First-principles data

compound & symmetry & case & method & remark & net spin moment of the cell [μB] & largest spin moment on one atom [μB] \\
\hline
monoclinic SrBa5O6 & C2/m, #12 & Rb_Ba defect (site 1 of 3), 1 in 10 & GGA-PBEsol & doubtful: the moment doesn't fit the electron count, so bands are partly filled on this k-mesh & 0.736 & 0.092 \\
tetragonal germania & - & neutral V_Ge defect, 24-atom cell & PBEsol+D3(BJ) & doubtful: the moment doesn't fit the electron count, so bands are partly filled on this k-mesh & 3.757 & 0.359 \\
monoclinic hafnia & - & Bi_Hf defect, 1 in 8 & GGA-PBE & - & 1 & 0.118 \\
trigonal Ga3In3As5Sb & P3m1, #156 & neutral V_Ga defect (site 1 of 3), 36-atom cell & r2SCAN+D4 & doubtful: the moment doesn't fit the electron count, so bands are partly filled on this k-mesh & 0.778 & 0.129 \\
tetragonal B2PN & P-4m2, #115 & Se_P defect, 1 in 8 & GGA-PBE & doubtful & 0.165 & 0.003 \\
triclinic CuAgNa2O4 & P-1, #2 & N_O defect (site 2 of 2), 1 in 12 & GGA-PBE & - & 1 & 0.555 \\
trigonal ZnCdMgO3 & P3m1, #156 & neutral V_Cd defect, 24-atom cell & PBE+D3 & - & 2 & 0.260 \\
cubic CoVSi & F-43m, #216 & Pd_Co defect, 12.5% Pd & optB86b-vdW & doubtful & 0.177 & 0.026 \\
rhombohedral ordered Mg0.4Zn0.6O & R3m, #160 & N_O defect (site 4 of 5), 20% N & PW91 & doubtful & 0.000 & 0.000 \\
orthorhombic ordered Ga0.5Al0.5N & Pmc21, #26 & Mg_Al defect, 1 in 8 & GGA-PBE & doubtful: the moment doesn't fit the electron count, so bands are partly filled on this k-mesh & 0.610 & 0.056 \\
fluorite calcium fluoride & - & S_F defect, 1 in 32 & PBE+D3 & - & 1 & 0.694 \\
monoclinic ordered Si1.5Ge1.5N4 & Pm, #6 & C_N defect (site 5 of 8), 12.5% C & GGA-PBE & - & 1 & 0.353 \\
orthorhombic MoSeTe & Pmma, #51 & Bi_Mo defect (next to 2 Se and 4 Te), 1 in 8 & LDA & doubtful & 0.499 & 0.091 \\
hexagonal ordered W0.5Mo0.5Se2 & P-6m2, #187 & neutral Se_Mo defect, 24-atom cell & PBE+D3(BJ) & doubtful: the moment doesn't fit the electron count, so bands are partly filled on this k-mesh & 0.625 & 0.208 \\
trigonal AlGaInAs3 & P3m1, #156 & Si_Ga defect, 1 in 4 & PBE0 & doubtful: a missing or small moment may come from starting with too little spin, or none & 0.000 & 0.000 \\
tetragonal VHf2AlO8 & I-4, #82 & neutral vanadium on the hafnium site (site 1 of 2), 24-atom cell & vdW-DF-cx & - & 1 & 0.823 \\